DFT results

Compound, Symmetry, Theory, Result
SbICl4, P1, r2SCAN+rVV10, electron density of states mass 2.5 m_e; effective density of conduction states at 300 K 1e+20 per cm³; distance to the next conduction band 2.93 eV; hole mass 0.48 m_e; hole density of states mass 4.6 m_e; effective density of valence states at 300 K 2.5e+20 per cm³
UVP, "Pnma, orthorhombic", r²SCAN, "electrons per atom (filled shells, U 6d) 2.9; electrons per atom (filled shells, U 5f) 3.1; band centre from the Fermi level (filled shells, U 5f) -1.02 eV; electrons per atom (filled shells, V 3d) 3.9; band centre from the Fermi level (filled shells, V 3d) -1.68 eV; electrons per atom (filled shells, P 3p) 3.3"